DFT results

DFT-HSE06 gives an Y-on-Ge substitution in ordered GeSe0.25S0.75 (P-1) (ordered compound, not a random alloy, Wyckoff site 2i, 3 × S at d_avg = 2.44 Å) a distance from the Y atom to its nearest neighbour, S (charge +1) of 2.71 Å and a displacement of the Y atom from the lattice site (charge +1) of 0.45 Å.